Calculated properties

According to DFT-PBEsol, bcc Mo bicrystal with an asymmetric Σ17 61.9° boundary, (1 -5 5)/(-7 -1 1), containing interstitial C (number 48 of 64 candidate sites, most stable first, ranked by a machine-learned force field, solute areal density 0.71 nm⁻²) (remark: not checked against measurements) has a segregation energy relative to the most stable bulk Mo site (negative = bound) of -0.52 eV.